Simulation summary

r²SCAN+rVV10 gives Rb₃MgH₅ in I4/mcm a calculated band gap of 3.38 eV.

DD-r²SCANH with spin-orbit coupling gives Li2HgSiO4 in I-42m a calculated band gap of 3.87 eV.